[r2SCAN] Ag at the Cu/TaN coincidence phase boundary, (111) plane of Cu against the N-terminated (0001) plane of WC-type TaN, most open Cu site, solute density 1/0.66 nm⁻², coincidence cell 4:3, twist 30°, ε(TaN) = -0.6%, -0.6% (remark: not checked against measurements; an idealized interface, with no sites tried inside the TaN): ΔE_seg (bulk Cu substitutional reference, negative = exothermic segregation) = -0.04 eV
[r2SCAN] hcp Ru (10-12)[1-210] symmetric tilt grain boundary containing Zr, one impurity atom per 0.69 nm² (remark: only its sign was checked against measurements): solute-induced change in the work of separation per solute atom in the Rice-Wang model, solute staying where cleavage leaves it (negative = embrittling) = -0.21 eV, areal change in separation energy caused by the solute, with no solute rearrangement to other sites on the fracture surface = -0.05 J/m²
[r²SCAN+rVV10] gaseous InF2Br: energy of dimerization per dimer, negative for a bound dimer = -2.17 eV
[r2SCAN] tetragonal (P42/nmc) Hf0.5Zr0.5O2 with Mg on 6.25% of the cation sites and compensating vacancies on 3.12% of the O sites, clamped to the polar phase's (001) plane at -2% biaxial strain, in its own lowest orientation, one quasi-random Hf15Zr15Mg2O62 cell (remark: not checked against measurements; the tetragonal cell is distorted, and is tetragonal only on average): mean electronic dielectric constant = 4.76
[BEEF-vdW on rescaled rev-vdW-DF2 geometries] layer of atomic N on the Si-terminated C54-TiSi2(111) surface, axes a < b < c, 4.4 N atoms/nm² (remark: the same calculation in rev-vdW-DF2 missed its lab check on pure metals; the clean surface is partly reconstructed): mean adsorption energy per N atom (N taken from gaseous NH3 minus 3/2 H2, negative if exothermic) = -0.37 eV
[PBEsol ΔSCF on r²SCAN+rVV10 geometries] amorphous Si3N4 with 4.3 NH2 and 4.3 NH per nm², Si atom (in C3H9Si; bonded to 3 C, and to N of the surface) of reacted SiHMe3 (split into C3H9Si (on N) and H (on Si)), coverage 0.86 per nm² (remark: not checked against measurements; one small patch, and a learned potential made the glass; the surface is metastable, as it has a lower form; other products may be lower): core-level Si 2p3/2 binding-energy shift (relative to Si bonded to H and 3 C in gaseous SiHMe3) = -1.30 eV
[B2GP-PLYP-D3(BJ)//ωB97X-D3(BJ)] gaseous SnMeI2, name: diiodo(methyl)tin (remark: not checked against measurements): vertical ionization energy = 7.87 eV, adiabatic IE = 7.21 eV, EA_adiab = 3.21 eV
[binary-encounter-Bethe (BEB) theory on Hartree-Fock orbitals with an ωB97M-V threshold] gaseous Zr(MeCp)Me(OMe), name: methoxo(methyl)(methylcyclopentadienyl)zirconium (remark: not checked against measurements; Hartree-Fock's electronic state may differ from DFT's): total EI cross section (50 eV) = 24.2 Å², total EI cross section (70 eV) = 25.6 Å², total EI cross section (100 eV) = 24.9 Å², total EI cross section (200 eV) = 19.8 Å², total EI cross section (500 eV) = 11.6 Å², total EI cross section (1000 eV) = 7.03 Å²
[r²SCAN + T-matrix and Boltzmann transport] wurtzite BeO [P63mc], vacancy on O's site, neutral, 1e20 defects/cm³ (remark: this method missed its lab check; a lower structure may have been missed; this charge state may not be the stable one): 300 K lattice thermal conductivity k⊥c = 226 W m-1 K-1, lattice thermal conductivity along the c axis at 300 K = 228 W m-1 K-1
[HSE06] diamond-cubic germanium [Fd-3m], O_Ge defect, chemical potentials referenced to the elemental phases (remark: an unsure finite-size correction; not converged with the cell's size; not checked against measurements): E_form at the VBM (q = -2) = 1.61 eV
[ωB97X-D3(BJ)] gaseous Ni(CO)2⁻, doublet, anion of: dicarbonylnickel: Ni–C distance (center to ligand) = 1.758 Å, C-Ni-C bond angle = 180 °
[PBEsol] (101)-oriented alpha-cristobalite SiO2 with 4.9 Q3 Si-OH surface sites per nm², band of the Si-O stretch of OH bonded to Si (mixed with the motion of the slab's own bonds; one mode per cell) at the reacting site after the step O-H* + Ru(EtCp)(dmpd) → O-Ru(EtCp)* + Hdmpd (dmpd = 2,4-dimethylpentadienyl), supercell cross-section 1.6 nm² (remark: such values missed their lab check in r2SCAN+rVV10; the product may have lower forms): harmonic frequency = 903 cm^-1